BrLi2N3 (P4/mbm) was studied in mBEEF (remark: doubtful), where its hole mass (harmonic mean over directions) equals 0.995 m_e.
Ga4Ge2TeSe (I-4) was studied in HSEsol+SOC, where its highest zone-centre vibration of the computed cell equals 301.7 cm⁻¹ and its energy of mixing from Ga2GeTe and Ga2GeSe in the I-42d structure equals 8.809 meV/atom.